an O vacancy near the interface of nitrided SiO2 on 4H-SiC(11-20), 2.6 Å into the amorphous SiO2 from interface 1, at a site bonded to 2 Si | TASK (remark: one site in one model; one charge is only metastable; a charge may be bound only by the small cell; the same calculation in HSE06 missed its lab check) | ε(+1/0) − E_VBM, 4H-SiC -2.02 eV
rearranged form of bare β-Si3N4(0001), one impact of a neutral 25 eV Ar atom, incident along the normal, aimed at a point 0.1 Å from the highest atom, which is N, on a line that passes 0.10 Å from N at the top and 1.47 Å from Si 0.6 Å below the top, slab at 0 K, depths below the host's highest atom, negative above it | r²SCAN molecular dynamics (remark: one trajectory, not a mean) | depth of the impinging particle after 57.2 fs of simulation time -0.27 Å | depth of the impinging particle after 97.9 fs of simulation time -0.08 Å | depth of the impinging particle after 165 fs of simulation time -0.70 Å | depth of the impinging particle after 215.3 fs of simulation time -1.49 Å | depth of the impinging particle after 265.8 fs of simulation time -2.33 Å | depth of the impinging particle after 317.6 fs of simulation time -3.21 Å
interstitial chlorine in amorphous indium gallium zinc oxide (In:Ga:Zn = 1:4:1), at a site where it relaxes in charge state -1 to a chloride ion with one Cl–Zn bond of 2.43 Å and two Cl–In bonds of 2.83 and 3.00 Å, Fermi level at the CBM, relative to ½Cl2 | HSE06 (relaxed in HSE06) (remark: a learned potential made the glass; not checked against measurements; one site in one model) | energy of formation for charge state -1 -0.61 eV
gas-phase reaction TiCl3(OtBu) → TiCl3(OH) + Me2C=CH2 | transition-state theory on CCSD(T)//PBE0-D3(BJ) (remark: not checked against measurements) | log10(k∞/s⁻¹) at 300 °C -1.6 | log10(k∞/s⁻¹) at 400 °C 0.7
amorphous 2:1:3 indium-gallium-zinc oxide, In atom (bonded to 7 O; to 6 O without the defect; 3.71 Å from the defect) at an O vacancy holding one H (charge -1; as H on metal; the missing O was bonded to 1 Ga and 3 Zn; nearest metals Ga at 1.8 Å, Zn at 1.9 Å, Zn at 2.5 Å, Zn at 2.9 Å and Zn at 3.3 Å) | HSE06 on r²SCAN geometries (remark: such values missed their lab check, which had only other elements; a learned potential made the glass; it may ionize in a larger cell; metals trap two of the electrons, and in HSE06 such forms are almost never as stable as charge +1) | C_Q (e²qQ/h) of ¹¹⁵In 174 MHz
germanium-I, S–P complex (S_Ge–P_Ge), at the measured lattice, charge +1, atom: Ge with 1 S at 2.37 Å and 3 Ge at 2.42 to 2.47 Å, 2.4 Å from the defect | PBEsol ΔSCF on r²SCAN geometries (remark: such values missed their lab check; one k-point can split like atoms by about 0.3 eV; less sure, as charge may have moved towards the hole) | Ge 2p core-level shift relative to the perfect crystal 0.64 eV
gas-phase reaction MoCp2 + B(OH)(OSiH3)2 → MoH(OB(OSiH3)2)Cp2, second reactant: a molecular model of boron's hydroxyl; surface modeled: silica | PW6B95-D3(BJ)//ωB97X-D3(BJ) (remark: not checked against measurements) | enthalpy of activation at 298 K (singlet pathway, from separated reactants) 29.1 kJ/mol
an extra Rh atom in amorphous HfAl2O5, charge -1, mean over cells' lowest sites | r2SCAN meta-GGA (remark: this method missed its lab check; a learned potential made the glass) | distance between Rh and the closest atom 2.08 Å
non-crystalline In2O3, In atom (bonded to 6 O; 3.62 Å from the defect) at two interstitial H from a split H2 (charge 0; as one H on metal and a hydroxyl; the metals nearest to either H are In at 1.9 Å, In at 2.1 Å, In at 2.6 Å, In at 2.6 Å and In at 3.1 Å) | r2SCAN meta-GGA (remark: not checked against measurements; a learned potential made the glass; includes a lasting rearrangement of the glass; with the core hole its sign may differ) | initial-state contribution to the In 1s binding energy shift from the average over In atoms in the defect-free film -0.22 eV | In 1s binding energy shift in the initial-state approximation, relative to the same atom without the defect -0.11 eV
fluorinated wurtzite-phase ZnO(10-10) carrying 11.9 F/nm², Cl atom (bonded to 2 Zn of the surface) of reacted AlMe2Cl (split into C2H6Al (on F, O and Zn) and Cl (on Zn)), adsorbed at a surface density of 0.75 × 10¹⁴ per cm² | HSE06 ΔSCF on r²SCAN+rVV10 geometries (remark: its lab check passed, but had no case like this; the surface is metastable, as it has a lower form; other products may be lower) | Cl 2p3/2 BE (vs. E_vac of the adsorbate-free surface, one-point calibration to experiment) 205.53 eV
titanium aluminide (P4/mmm, No. 123), L1_0 structure, (100) plane stretched equally in both in-plane directions, free to relax along its normal | DFT (PBEsol) | mean in-plane true stress σ_∥ (biaxial ε = 9.6%) 9.02 GPa | mean in-plane true stress σ_∥ (biaxial ε = 10%) 9.01 GPa | mean in-plane true stress σ_∥ (biaxial ε = 10.5%) 8.85 GPa | mean in-plane true stress σ_∥ (biaxial ε = 11%) 8.41 GPa | mean in-plane true stress σ_∥ (biaxial ε = 12%) 6.17 GPa
amorphous 2:3:1 indium-gallium-zinc oxide, In atom (with a share of the trapped electrons; neighbours O at 2.14, 2.17 and 2.30 Å; nearest metal Zn at 2.74 Å; 1.99 Å from the defect) at an O vacancy with one H 3.0 Å away (charge -1; as H on metal; the missing O was bonded to 2 Ga and 1 Zn; the metals nearest to the vacant site are Zn at 1.8 Å, In at 2.0 Å, In at 2.5 Å, Ga at 3.3 Å and Ga at 3.5 Å) | LAK ΔSCF on r²SCAN geometries (remark: not checked against measurements; a learned potential made the glass; metals trap two of the electrons, and in HSE06 such forms are almost never as stable as charge +1; includes a lasting rearrangement of the glass; without the cell's charged background, about 0.2 eV higher per unit of positive charge) | In 3d core-level binding energy shift relative to the In average in the defect-free film -0.38 eV
4H-silicon carbide, Ir substituting for Si (Ir_Si), 4H polytype, charge -2, spin 3/2, on the hexagonal site of Si, about C3v symmetry, nucleus: Ir with 4 C at 2.06 to 2.08 Å, part of the defect and with the most spin | r²SCAN on HSE06 geometries (remark: transition-metal guests' couplings missed their lab check; the orbital term is left out, and may be large; the isotropic part lacks core polarization; in a test radical the isotropic part was over 25% off the all-electron value) | anisotropic ¹⁹³Ir hyperfine constant b (A∥ = a + 2b) -0.69 MHz
a-InGaZnO4 (cooling rate 3 K/ps), Zn atom (bonded to 5 O; 2.54 Å from the defect) at interstitial H (charge +1; as a hydroxyl; nearest metals Ga at 2.2 Å, Zn at 2.4 Å, Zn at 2.4 Å, Zn at 2.5 Å and In at 2.7 Å) | r2SCAN meta-GGA (remark: not checked against measurements; a learned potential made the glass; without the cell's charged background, about 0.2 eV higher per unit of positive charge; with the core hole its sign may differ) | initial-state contribution to the Zn 1s binding energy shift from the average over Zn atoms in the defect-free film -0.18 eV | Zn 1s binding energy shift in the initial-state approximation, relative to the same atom without the defect 0.26 eV
gas-phase reaction Ti(tBu)(OMe)3 → Ti(OMe)3 + tBu | a collision-limit estimate on PBE0-D3(BJ) (remark: not checked against measurements) | log10 k_∞ (s⁻¹), upper bound, 200 °C -0.1 | log10 k_∞ (s⁻¹), upper bound, 300 °C 3.6 | log10 k_∞ (s⁻¹), upper bound, 400 °C 6.1
a-Al2O3 with 7.2 F/nm², ligand transfer F* + SiCl(CH3)3 → Cl* + SiF(CH3)3, which hands Cl to a top Al atom (originally bonded to 2 O and 2 F), surface unit cell of 1.11 nm² | transition-state theory on HSE06-D3(BJ)//r²SCAN+rVV10 (remark: r2SCAN+rVV10 missed its lab check on barriers; one patch of a glass that a learned potential made; the barrier may be largely the molecule's release from another site; the surface is metastable, as it has a lower form) | log10 of the pseudo-first-order rate constant in s⁻¹ per free site, from the gas at 1 Torr and 150 °C -2.2 | log10 of the pseudo-first-order rate constant in s⁻¹ per free site, from the gas at 1 Torr and 250 °C -1.8 | log10 of the pseudo-first-order rate constant in s⁻¹ per free site, from the gas at 1 Torr and 350 °C -1.5 | log10 k_ads→TS (s⁻¹) at 150 °C, adsorbed state as reactant -0.6 | log10 k_ads→TS (s⁻¹) at 250 °C, adsorbed state as reactant 1.7 | log10 k_ads→TS (s⁻¹) at 350 °C, adsorbed state as reactant 3.3
near-interface Si vacancy in HfO2/Si(001), 4.6 Å into the Si from interface 2, the lower (001) face of Si against HfO2, at a site bonded to 4 Si, Fermi level at the VBM of Si, against Si | HISS (remark: one site in one model; not checked against measurements) | formation energy for a defect charge of +2 3.85 eV | formation energy for a defect charge of +1 3.81 eV | formation energy for a defect charge of 0 4.00 eV
fluorinated monoclinic HfO2(001), with 7.6 bridging F per nm², C atom (bonded to H and 3 F) of intact adsorbed CHF3, coverage 0.95 per nm² | r²SCAN ΔSCF on r²SCAN+rVV10 geometries (remark: not checked against measurements; one of several forms of this termination; the surface is metastable, as it has a lower form; less sure, as electrons probably drifted into a level that the hole pulls down) | C 1s core-electron binding energy shift (ΔCEBE) from C attached to H and 3 F in gaseous CHF3 -0.85 eV | final-state part of the C 1s XPS binding-energy shift relative to C bonded to H and 3 F in isolated CHF3 -1.44 eV
HfZrO4 (Pc), La on Zr's site next to Sc on Hf's site, polar orthorhombic phase, Hf and Zr in alternate (001) planes, charge -1, spin 1/2, about C1 symmetry, nucleus: O with 1 O at 2.09 Å, 1 Hf at 2.16 Å, 2 Zr at 2.18 to 2.23 Å and 1 Sc at 2.40 Å, 2.09 Å from the atom with the most spin | r²SCAN on HSE06 geometries (remark: this charge is never the stable one) | ¹⁷O C_Q -5.68 MHz | spin density integrated over the atom's Voronoi cell 0.376 electrons
amorphous 1:1:2 indium-gallium-zinc oxide, O atom (bonded to 1 In, 1 Ga and 1 Zn; 3.61 Å from the defect) at an O vacancy (charge +2; the missing O was bonded to 4 Zn; nearest metals Zn at 1.9 Å, Zn at 2.2 Å, Zn at 2.4 Å, Zn at 2.7 Å and Zn at 2.9 Å) | r2SCAN meta-GGA (remark: not checked against measurements; a learned potential made the glass; without the cell's charged background, about 0.2 eV higher per unit of positive charge; with the core hole its sign may differ) | initial-state contribution to the O 1s binding energy shift from the average over O atoms in the defect-free film 0.18 eV | O 1s binding energy shift in the initial-state approximation, relative to the same atom without the defect 0.03 eV
aqueous-phase oxidation of Si(OH)-Si at its Si-Si bond (corner site, H-passivated Si10 cluster, (111) model) by H2O2 with HCl, multi-step oxidation pathway, 3 extra explicit waters, 1 mol L⁻¹ pre-associated etchant | PBE0-D3(BJ)/SMD//B3LYP-D4 (remark: this method missed its lab check; the change with temperature is unreliable) | log10(k_Eyring/s⁻¹) per bond at 80 °C with 1 mol/L pre-associated etchant -4.0
slab model of the orthorhombic Pca21 ZrO2 (101) surface (free-standing, 8 cation layers), polar axis: c, surface substitution: one O by 2 F, substitutions per face: 3, cell area: 37 Å² | one-shot HSE06 on r²SCAN+rVV10 orbitals and geometries (remark: not checked against measurements; includes the effect of the field from its faces' net charge; it may have no barrier to the lower form; only metastable) | slab excess energy over the bulk crystal and isolated HF and H2O at 0 K, divided by the combined area of both faces -0.907 J m⁻² | E_form referenced to monoclinic P21/c bulk and free molecular HF and H2O at 0 K -200.2 meV per cation
zinc-blende SiGe (F-43m), Sn on Ge's site next to a vacancy of Si, an ordered alloy, charge 0, spin 1, about C3v symmetry, nucleus: Ge with 4 Si at 2.39 to 2.41 Å, 4.01 Å from the atom with the most spin, mean of 6 alike | DD-PBE0 on HSE06 geometries (remark: the ground state is unsure; probably depends on the cell's size) | spin density integrated over the atom's Voronoi cell 0.027 electrons
titanium disilicide (P6222, No. 180), C40 crystal, stretched in the [0001] direction, cell otherwise free to relax | r2SCAN meta-GGA (remark: not checked against measurements; approximate; only a few wavevectors were tested) | ideal strength (true stress, limited by phonon instability) 30.4 GPa | tensile engineering strain at first instability 11.5 %